DFT results

| Formula | Symmetry | Case | Theory | Remark | Result |
|---|---|---|---|---|---|
| NbSnO4 | P-4m2 | - | DFT-PBEsol | - | DOS near E_F (about ±0.4 eV) 0.317 states/eV per atom |
| RuNiAl2 | Fm-3m | - | DFT-PBE | - | DOS near E_F (about ±0.4 eV) 0.362 states/eV per atom |
| Pd3Cu3In2 | Pmm2 | - | DFT-PBEsol | - | DOS near E_F (about ±0.4 eV) 0.324 states/eV per atom |
| NiSi2 | Fm-3m | - | DFT (LDA) | - | DOS near E_F (about ±0.4 eV) 0.286 states/eV per atom |
| RuCo3Si4 | R3 | - | DFT-PBEsol | doubtful | DOS near E_F (about ±0.4 eV) 0.519 states/eV per atom; spin polarization near E_F -22.34 % |
| CaN2 | I4/mmm | P-on-N substitution (P_{N}), 1 in every 16 substituted | LAK | - | DOS near E_F (about ±0.4 eV) 0.444 states/eV per atom |
| orthorhombic PtSi | Pnma | - | optB88-vdW | - | DOS near E_F (about ±0.4 eV) 0.246 states/eV per atom |
| SnSiGe2 | P3m1 | - | DFT (LDA) | - | DOS near E_F (about ±0.4 eV) 0.074 states/eV per atom |
| LiCu3In2 | P-3m1 | Ag-on-Cu substitution (Ag_{Cu}) (site 1 of 4), 16.7% Ag doping | DFT-PBEsol | - | DOS near E_F (about ±0.4 eV) 0.382 states/eV per atom |
| Ir6Pt | R-3m | In-on-Ir substitution (In_{Ir}) (site 1 of 3), 16.7% In doping | LAK | - | DOS near E_F (about ±0.4 eV) 0.941 states/eV per atom |
| Pd2Pt2GeSi3 | Pm | neutral Si self-interstitial (Si_{i}), calculated in a cell of 32 atoms | DFT-r2SCAN | - | DOS near E_F (about ±0.4 eV) 0.267 states/eV per atom |
| ZnPb3 | Pm-3m | - | DFT-PBE | doubtful | DOS near E_F (about ±0.4 eV) 0.525 states/eV per atom |
| AuAlSb4O12 | P2/m | neutral Al-on-Sb antisite (site 1 of 2), 36-atom cell | DFT-PBE | - | DOS near E_F (about ±0.4 eV) 0.131 states/eV per atom |
| Fe2Pt3PdNi2 | Cmmm | Co-on-Fe substitution (Co_{Fe}), 12.5% Co doping | DFT-PBE | - | DOS near E_F (about ±0.4 eV) 0.981 states/eV per atom; spin polarization near E_F -51.77 %; total spin moment per cell 36.7 Bohr magnetons; maximum atom-resolved spin moment 3.211 Bohr magnetons |
| B1 ZrN | - | neutral vacancy on the N sublattice (V_{N}), calculated in a cell of 32 atoms | DFT-r2SCAN | - | DOS near E_F (about ±0.4 eV) 0.347 states/eV per atom |
| InGaSb2 | Cm | Al substituting for Ga (6-fold site), 1 in 8 | DFT-r2SCAN | - | DOS near E_F (about ±0.4 eV) 0.363 states/eV per atom |
| WMo3N4 | P-3m1 | neutral vacancy on the W sublattice (V_{W}), calculated in a cell of 32 atoms | DFT-PBEsol | - | DOS near E_F (about ±0.4 eV) 0.395 states/eV per atom |
| Zr2Pt3S2Se8 | P-3m1 | Br-on-S substitution (Br_{S}), 1 in every 6 substituted | PBE+D3(BJ) | - | DOS near E_F (about ±0.4 eV) 0.206 states/eV per atom |
| tetragonal LaC2 | I4/mmm | - | DFT-PBEsol | - | DOS near E_F (about ±0.4 eV) 0.326 states/eV per atom |
| NiCu3Al4 | P4/mmm | In substituting for Al (14-fold site), 25% In | revTPSS | - | DOS near E_F (about ±0.4 eV) 0.232 states/eV per atom |
| SnPtSe4 | P2/m | As-on-Se substitution (As_{Se}) (next to 1 Pt and 2 Sn), 1 in every 16 substituted | DFT (LDA) | - | DOS near E_F (about ±0.4 eV) 0.241 states/eV per atom |
| cubic Laves phase HfW2 | - | vanadium-on-Hf substitution, 1 in every 8 substituted | DFT-PBE | - | DOS near E_F (about ±0.4 eV) 0.479 states/eV per atom |
| gray antimony (Sb) | - | substitutional Ge (Ge_{Sb}), 1 in every 32 substituted | rev-vdW-DF2 | - | DOS near E_F (about ±0.4 eV) 0.202 states/eV per atom |
| C15 ZrMo2 | Fd-3m | neutral Mo on the Zr site (Mo_{Zr}), calculated in a cell of 24 atoms | DFT-PBEsol | - | DOS near E_F (about ±0.4 eV) 0.709 states/eV per atom |
| NbMoS3Se | P3m1 | - | DFT (LDA) | doubtful | DOS near E_F (about ±0.4 eV) 0.387 states/eV per atom |
| Au2ZnSiO4 | P-3m1 | S-on-O substitution (S_{O}) (3-fold site), 1 in every 16 substituted | DFT-PBE | doubtful | DOS near E_F (about ±0.4 eV) 0.524 states/eV per atom |
| Au2AlGa3 | Pn-3m | - | DFT-r2SCAN | - | DOS near E_F (about ±0.4 eV) 0.296 states/eV per atom; mixing energy relative to AuAl2 and AuGa2 in the Fm-3m structure 11.01 meV atom⁻¹ |
| HfVO4 | Pc | - | DFT-PBEsol | - | DOS near E_F (about ±0.4 eV) 0.359 states/eV per atom; spin polarization near E_F 96.03 %; maximum atom-resolved spin moment 0.988 Bohr magnetons |
| Ge3CSi12 | I-4m2 | - | DFT-PBE | - | DOS near E_F (about ±0.4 eV) 0.083 states/eV per atom |
| Ta2NbC3 | P-3m1 | neutral Nb vacancy, 24-atom cell | optB88-vdW | - | DOS near E_F (about ±0.4 eV) 0.281 states/eV per atom |
| Ge2Sn | P-3m1 | neutral Ge vacancy (next to 4 Ge), 24-atom cell | DFT-PBE | - | DOS near E_F (about ±0.4 eV) 0.322 states/eV per atom |
| YCoGa5 | P4/mmm | Ni-on-Co substitution (Ni_{Co}), 1 in every 4 substituted | BLYP | - | DOS near E_F (about ±0.4 eV) 0.375 states/eV per atom |